Calculated properties

Sr2CuO3 in Immm, (100) surface, 5.3 Å film
functional: SevenNet-0 (machine-learned potential)
surface formation energy: 1.4 J m⁻²

hcp titanium, (10-10) facet, 10.1 Å thin film
functional: CHGNet 0.3.0 (machine-learned potential)
surface formation energy: 0.6 J m⁻²
lab value: Ti (P63/mmc): mean surface energy = 1.7 J/m²

Mg2AsI in P3m1, no. 156, (11-20) facet, 4.1 Å thin film
functional: DFT-PBEsol
surface formation energy: 0.4 J m⁻²

Na2Be2O3 in P21/c, no. 14, (001) facet, 4.9 Å thin film
functional: DFT-r2SCAN
surface formation energy: 0.9 J m⁻²

MnPd4Zn in P21/m, no. 11, (010) facet, 8.3 Å thin film
functional: MACE-MPA-0 (machine-learned potential)
remark: not the ground state
surface formation energy: 1.4 J m⁻²

WC-type tungsten mononitride, (11-20) facet, 5.7 Å thin film
functional: DFT-PBE
remark: doubtful: it includes the strain energy of another functional's geometry
surface formation energy: 1.7 J m⁻²

Pt2Ni3 in C2/m, no. 12, (100) facet, 3.7 Å thin film
functional: MEAM (force field)
surface formation energy: 1.9 J m⁻²

MgZn3O4 in P3m1, no. 156, (11-20) facet, 6.6 Å thin film
functional: DFT-PBE
surface formation energy: 1.0 J m⁻²

HfZrCN in R3m, (11-20) surface, 6.5 Å film
functional: SevenNet-0 (machine-learned potential)
surface formation energy: 2.5 J m⁻²

YInN2 in P4/nmm, no. 129, (100) facet, 8.6 Å thin film
functional: DFT-PBEsol
remark: doubtful: it includes the strain energy of another functional's geometry
surface formation energy: 2.0 J m⁻²

rock-salt calcium oxide in Fm-3m, no. 225, (001) facet, 11.9 Å thin film
functional: rigid-ion Morse (force field)
surface formation energy: 0.8 J m⁻²
lab value: CaO (Fm-3m): mean surface energy = 1.31 J/m² (296 K, total surface energy, heat of solution)

Cu2S in P43212, (001) surface, 10.4 Å film
functional: DFT-r2SCAN
surface formation energy: 0.5 J m⁻²

ZrPtSi in F-43m, (110) surface, 4.3 Å film
functional: PET-OMAD-S (machine-learned potential)
surface formation energy: 2.0 J m⁻²

ZrTa2C3 in P-3m1, no. 164, (11-20) facet, 9.6 Å thin film
functional: r²SCAN+SOC
remark: doubtful: it includes the strain energy of another functional's geometry
surface formation energy: 3.4 J m⁻²

Hf2Au in I4/mmm, (001) surface, 17.3 Å film
functional: DFT-r2SCAN
remark: doubtful: it includes the strain energy of another functional's geometry
surface formation energy: 3.0 J m⁻²

tiemannite (mercury selenide), (110) facet, 13.1 Å thin film
functional: DFT-PBEsol
surface formation energy: 0.2 J m⁻²

L21 TiCo2Sn, (110) facet, 4.3 Å thin film
functional: DFT (LDA)
remark: doubtful: it includes the strain energy of another functional's geometry
surface formation energy: 1.9 J m⁻²

Al4P2AsSb in R3m, no. 160, (11-20) facet, 6.1 Å thin film
functional: PBEsol+D3(BJ)
remark: doubtful: it includes the strain energy of another functional's geometry
surface formation energy: 1.0 J m⁻²

HfSnS4 in Pc, no. 7, (010) facet, 12.6 Å thin film
functional: AM05
remark: doubtful: it includes the strain energy of another functional's geometry
surface formation energy: 0.4 J m⁻²

CsRb in P21/m, (010) surface, 16.8 Å film
functional: DFT-PBE
surface formation energy: 0.2 J m⁻²

Cu3Au-type Cu3Pt, (111) facet, 6.5 Å thin film
functional: RPBE
remark: doubtful: it includes the strain energy of another functional's geometry
surface formation energy: 1.2 J m⁻²

L21 TiAlRu2, (110) facet, 6.4 Å thin film
functional: PET-OMAD-S (machine-learned potential)
surface formation energy: 2.6 J m⁻²

AlBP2 in P3m1, no. 156, (11-20) facet, 3.5 Å thin film
functional: DFT-PBE
remark: doubtful: it includes the strain energy of another functional's geometry
surface formation energy: 0.4 J m⁻²

fluorite-type scandium dihydride, (110) facet, 6.7 Å thin film
functional: PET-OMAD-S (machine-learned potential)
surface formation energy: 1.3 J m⁻²

PtCu5 in Cmmm, no. 65, (010) facet, 10.8 Å thin film
functional: MEAM (force field)
surface formation energy: 1.3 J m⁻²

ZrTi2N3 in P-3m1, no. 164, (10-10) facet, 10.6 Å thin film
functional: DFT-PBE
remark: doubtful: it includes the strain energy of another functional's geometry
surface formation energy: 2.6 J m⁻²

TiSiGe in F222, no. 22, (110) facet, 4.3 Å thin film
functional: DFT-PBE
surface formation energy: 1.6 J m⁻²

MnAu2 in I4/mmm, no. 139, (001) facet, 4.3 Å thin film
functional: DFT-PBE
remark: doubtful: it includes the strain energy of another functional's geometry
surface formation energy: 1.0 J m⁻²

periclase (magnesium oxide), (110) facet, 8.9 Å thin film
functional: DFT-r2SCAN
remark: doubtful: it includes the strain energy of another functional's geometry
surface formation energy: 2.5 J m⁻²
lab value: MgO (Fm-3m): mean surface energy = 1 J/m² (298 K, in vacuum)

CsGaS2-mC16 in C2/c, no. 15, (001) facet, 11.1 Å thin film
functional: MACE-MPA-0+D3(BJ) (machine-learned potential)
surface formation energy: 0.5 J m⁻²

RhCo4 in I4/m, (110) surface, 4.0 Å film
functional: DFT-PBEsol
surface formation energy: 2.9 J m⁻²

Ga5P2As3 in Imm2, (100) surface, 5.9 Å film
functional: DFT (LDA)
remark: doubtful: it includes the strain energy of another functional's geometry
surface formation energy: 0.9 J m⁻²